First-principles data

crystal & symmetry & system & method & remark & result \\
\hline
trigonal Cd$_{3}$Se$_{2}$Te & #157 & Sb on the Cd site (next to 4 Se), 1 out of 18 & PBEsol & doubtful: the moment doesn't fit the electron count, so bands are partly filled on this k-mesh & total spin magnetic moment of the cell 0.750 μ_B; highest spin moment of any atom 0.186 μ_B \\
cotunnite-type MnF$_{2}$ & - & neutral vacancy on the F sublattice (3-fold site), 24 atoms/cell & r2SCAN+rVV10 & not the ground state & total spin magnetic moment of the cell 39 μ_B; highest spin moment of any atom 4.473 μ_B \\
trigonal FeRuSrO$_{6}$ & #149 & Os on the Fe site, 1 out of 6 & r2SCAN & doubtful: a reported test of magnetic order or of stability may not show what is said of it & total spin magnetic moment of the cell 32 μ_B \\
chalcopyrite CuBS$_{2}$ & - & Re on the Cu site, 1 out of 8 & r2SCAN & doubtful: the moment doesn't fit the electron count, so bands are partly filled on this k-mesh & total spin magnetic moment of the cell 0.667 μ_B; highest spin moment of any atom 0.332 μ_B \\
trigonal Al$_{4}$GaScN$_{6}$ & #156 & neutral vacancy on the Al sublattice (site 3 of 4), 36 atoms/cell & TASK & - & total spin magnetic moment of the cell 2.987 μ_B; highest spin moment of any atom 0.624 μ_B \\
TlCdSbCl6 & P312 & neutral Cl vacancy, 27-atom cell & TASK & - & total spin magnetic moment of the cell 0.997 μ_B; highest spin moment of any atom 0.406 μ_B \\
cubic V$_{4}$GeSe$_{8}$ & #216 & Ga on the Ge site, 1 out of 4 & r2SCAN & doubtful & total spin magnetic moment of the cell 29.15 μ_B \\
monoclinic Sn$_{2}$Tl$_{2}$S$_{3}$ & #15 & In on the Sn site, 1 out of 8 & optB86b-vdW & - & total spin magnetic moment of the cell 1.001 μ_B; highest spin moment of any atom 0.218 μ_B \\
monoclinic Ti$_{3}$SnO$_{7}$ & #11 & Ag on the Sn site, 1 out of 4 & r2SCAN+rVV10 & doubtful & total spin magnetic moment of the cell 1 μ_B \\
trigonal ZrHf$_{3}$S$_{2}$Se$_{6}$ & #156 & Br on the S site (site 1 of 2), 1 out of 8 & PBEsol & doubtful & total spin magnetic moment of the cell 0.000 μ_B; highest spin moment of any atom 0.000 μ_B \\
monoclinic FeOBr & #13 & neutral O interstitial, 24 atoms/cell & SOGGA11 & - & total spin magnetic moment of the cell 0.000 μ_B; highest spin moment of any atom 3.646 μ_B \\
gamma-GaSe & - & Ta on the Se site (site 1 of 2), 12.5% Ta doping & PBEsol+SOC & doubtful: the moment doesn't fit the electron count, so bands are partly filled on this k-mesh & total spin magnetic moment of the cell 0.562 μ_B; highest spin moment of any atom 0.371 μ_B; magnitude of the largest atomic orbital magnetic moment 0.210 μ_B \\
monoclinic ULiBO$_{5}$ & #14 & neutral vacancy on the O sublattice (site 2 of 5), 32 atoms/cell & TASK & - & total spin magnetic moment of the cell 2 μ_B; highest spin moment of any atom 1.560 μ_B \\
Ruddlesden-Popper SnBa$_{2}$O$_{4}$ & - & Ca on the Sn site, 1 out of 5 & r2SCAN & - & total spin magnetic moment of the cell 2 μ_B; highest spin moment of any atom 0.408 μ_B \\
triclinic H$_{4}$MnPO$_{5}$F & #2 & neutral vacancy on the O sublattice (site 2 of 5), 24 atoms/cell & r2SCAN & - & total spin magnetic moment of the cell 10 μ_B; highest spin moment of any atom 4.370 μ_B \\
monoclinic LuLa$_{3}$O$_{6}$ & #6 & neutral vacancy on the La sublattice (site 1 of 3), 30 atoms/cell & r2SCAN+D3(BJ) & - & total spin magnetic moment of the cell 1 μ_B; highest spin moment of any atom 0.583 μ_B \\